First-principles data

Calculations on neutral Li<sub>i</sub> in NbSe<sub>5</sub>Te<sub>3</sub>W<sub>3</sub> (P3m1, trigonal) (36 atoms/cell) with r2SCAN+rVV10 yield a maximum host-atom displacement of 0.157 Å. With r²SCAN, we obtain for a neutral As interstitial in TlMnAsI6 (P312) (27-atom cell) a maximum host-atom displacement of 1.706 Å. With r²SCAN, we obtain for neutral Te<sub>i</sub> in Li<sub>2</sub>O<sub>6</sub>PdTe (R3, rhombohedral) (40 atoms/cell) a maximum host-atom displacement of 1.878 Å. With r²SCAN, we obtain for neutral Al<sub>i</sub> in Al<sub>2</sub>Sc (Cmmm, orthorhombic) (72 atoms/cell) a maximum host-atom displacement of 0.901 Å. Calculations on neutral B<sub>i</sub> in BMg<sub>2</sub>Ni<sub>3</sub> (R-3m, rhombohedral) (24 atoms/cell) with r²SCAN yield a maximum host-atom displacement of 0.797 Å. With r²SCAN, we obtain for neutral N<sub>i</sub> in AgMg<sub>3</sub>Pt<sub>12</sub> (P4/mmm, tetragonal) (32 atoms/cell) a maximum host-atom displacement of 0.378 Å. Calculations on neutral H<sub>i</sub> in Co<sub>3</sub>MoRh<sub>3</sub>Ta (P-6m2, hexagonal) (24 atoms/cell) with GGA-PBEsol yield a maximum host-atom displacement of 0.054 Å. Calculations on neutral H<sub>i</sub> in CrInO<sub>3</sub> (R-3, rhombohedral) (40 atoms/cell) with r²SCAN yield a maximum host-atom displacement of 0.490 Å. Calculations on a neutral H interstitial in MnRu2As (P4/mmm) (32-atom cell) with r²SCAN yield a maximum host-atom displacement of 0.118 Å. Calculations on neutral In<sub>i</sub> in AlIn<sub>2</sub>N<sub>4</sub>Sc (P3m1, trigonal) (32 atoms/cell) with r²SCAN yield a maximum host-atom displacement of 0.937 Å. With r²SCAN, we obtain for a neutral Ba interstitial in matlockite-type BaFCl (P4/nmm) (24-atom cell) a maximum host-atom displacement of 2.139 Å. Calculations on a neutral Cu vacancy in Ta4Cu3 (P6/mmm) (28-atom cell) with r²SCAN yield a maximum host-atom displacement of 0.048 Å. Calculations on a neutral Au interstitial in YAu2Al3 (P6/mmm) (54-atom cell) with r²SCAN yield a maximum host-atom displacement of 0.620 Å. Calculations on neutral V<sub>S</sub> (6-fold site) in CuKS<sub>3</sub>Th (Cmcm, orthorhombic) (36 atoms/cell) with GGA-PBEsol yield a maximum host-atom displacement of 0.058 Å. Calculations on neutral Au<sub>La</sub> in AlAu<sub>6</sub>La<sub>2</sub> (P-3m1, trigonal) (27 atoms/cell) with r²SCAN yield a maximum host-atom displacement of 0.176 Å. With r²SCAN, we obtain for neutral H<sub>i</sub> in GeLa<sub>3</sub>N (C2/m, monoclinic) (30 atoms/cell) a maximum host-atom displacement of 0.344 Å. Calculations on neutral Cu<sub>i</sub> in CuKS (P6<sub>3</sub>/mmc, hexagonal) (24 atoms/cell) with r²SCAN yield a maximum host-atom displacement of 0.521 Å. Calculations on neutral N<sub>i</sub> in Mo<sub>3</sub>N<sub>4</sub>Zr<sub>3</sub> (R32, rhombohedral) (40 atoms/cell) with r²SCAN yield a maximum host-atom displacement of 0.157 Å. With r²SCAN, we obtain for neutral H<sub>i</sub> in Si<sub>8</sub>Ta<sub>2</sub>TiV (C2, monoclinic) (36 atoms/cell) a maximum host-atom displacement of 0.259 Å. With r²SCAN, we obtain for neutral O<sub>i</sub> in Cs<sub>2</sub>PbCl<sub>6</sub> (caesium hexachloroplumbate(IV)) (P-3, trigonal) (27 atoms/cell) a maximum host-atom displacement of 0.815 Å. With r²SCAN, we obtain for neutral P<sub>i</sub> in BaP<sub>2</sub>Pt<sub>2</sub>Y (P-3m1, trigonal) (24 atoms/cell) a maximum host-atom displacement of 1.341 Å. With r²SCAN, we obtain for a neutral Li interstitial in Ga3B2As5 (Imm2) (70-atom cell) a maximum host-atom displacement of 0.146 Å. Calculations on a neutral B interstitial in ScTi2Pt9 (P4/mmm) (24-atom cell) with r²SCAN yield a maximum host-atom displacement of 0.138 Å. Calculations on neutral H<sub>i</sub> in BaGeO<sub>5</sub>Zr (C2/c, monoclinic) (32 atoms/cell) with r²SCAN yield a maximum host-atom displacement of 0.365 Å. Calculations on a neutral Sc-on-Te antisite in Sc10Ge3Te3 (P-62m) (32-atom cell) with r²SCAN yield a maximum host-atom displacement of 0.235 Å. With r²SCAN, we obtain for neutral O<sub>i</sub> in Sc<sub>4</sub>Se<sub>3</sub>Te (Pmmm, orthorhombic) (32 atoms/cell) a maximum host-atom displacement of 0.579 Å. With GGA-PBEsol, we obtain for a neutral oxygen interstitial defect in Ge4SSeTe2 (No. 160) (simulation box of 32 atoms) (remark: doubtful: the cells may differ in a second way, such as a distortion that only some of them made, so their differences needn't come from the stated change) a maximum host-atom displacement of 0.724 Å. Calculations on neutral C<sub>i</sub> in BiCu<sub>6</sub>O<sub>8</sub> (Fm-3m, cubic) (30 atoms/cell) with r²SCAN yield a maximum host-atom displacement of 3.234 Å. With r²SCAN, we obtain for neutral N<sub>i</sub> in CNNbZr (P3m1, trigonal) (36 atoms/cell) a maximum host-atom displacement of 0.229 Å. With r²SCAN, we obtain for neutral V<sub>C</sub> in CGe<sub>4</sub>Sn<sub>3</sub> (P3m1, trigonal) (32 atoms/cell) a maximum host-atom displacement of 1.334 Å. With r²SCAN, we obtain for neutral O<sub>i</sub> in PtRhSi<sub>2</sub>Y (I-4m2, tetragonal) (25 atoms/cell) a maximum host-atom displacement of 0.420 Å. Calculations on a neutral O interstitial in Ir8Pt (I4/mmm) (27-atom cell) with r²SCAN yield a maximum host-atom displacement of 0.271 Å.